When a (110) slab of Ir1 Ru1 (space group P4/mmm) (film thickness 5.7 Å) is calculated with MACE-MPA-0 (machine-learned potential), the E_surf is 3.02 J/m2.

We ran optB88-vdW on a neutral La monovacancy (V_La) in Ge4 In1 La4 Sn1 (space group P4/m) (30-atom cell, chemical potentials of the pure elements) (remark: doubtful: it includes the strain energy of another functional's geometry) and found that its E_form is 3.19 eV.

We ran DFT (PBEsol) on a (110) slab of Co1 Fe1 (space group Pm-3m) (film thickness 11.9 Å) and found that its DOS near EF (about ±0.2 eV) is 0.683 states/eV per atom, its spin polarization near the Fermi level is -53.36 % and its highest spin moment of any atom is 2.832 μ_B.

We ran r2SCANh on a neutral Sb monovacancy (V_Sb) (5-fold site) in Sb2 Se3 (space group Pnma) (40 atoms per supercell) (remark: doubtful: the moment doesn't fit the electron count, so bands are partly filled on this k-mesh) and found that its total spin magnetic moment of the cell is 2.499 μ_B and its highest spin moment of any atom is 0.244 μ_B.

When a (0001) slab of beta-Ge3N4 (film thickness 7.7 Å) is calculated with DFT (PBEsol), the E_surf is 2.17 J/m2.

We ran DFT (PBE) on a (11-20) slab of In2 P1 Sb1 (space group R3m) (film thickness 4.4 Å) and found that its VBM depth below vacuum is 5.04 eV.

We ran r2SCAN+D3(BJ) on a two-dimensional structure of H1 Li1 O1 (space group P4/nmm) (N = 4 layers) and found that its calculated minimum direct energy gap is 4.625 eV.

We ran DFT (PBEsol) on a (110) slab of Br1 Cs2 I1 (space group P4/mmm) (film thickness 9.3 Å) and found that its VBM depth below vacuum is 5.09 eV.

When an As substitutional on Si (As_Si) (site 4 of 4) in Mo1 Si8 W3 (space group P2/m) (substitution level 1/16) is calculated with MACE-MPA-0 (machine-learned potential), the substitution energy is 1.49 eV.

We ran DFT (PBE) on a neutral Mo monovacancy (V_Mo) (next to 6 Se) in a sheet of Mo2 S2 Se4 W1 (27 atoms per supercell) (remark: doubtful: the moment doesn't fit the electron count, so bands are partly filled on this k-mesh) and found that its calculated largest eigenvalue gap in the neighborhood of the Fermi level is 0.570 eV and its calculated energy of the lowest unoccupied state relative to the highest occupied state is 0.000 eV.

When a two-dimensional structure of S1 Sb2 Se1 Te1 (space group R3m) (1 layer thick) is calculated with PBE+D3(BJ), the heat of formation is -0.13 eV/atom.

When F substituting for C in a sheet of C (1 in 32) is calculated with PW91 (remark: doubtful), the total spin magnetic moment of the cell is 0.333 μ_B and the highest spin moment of any atom is 0.026 μ_B.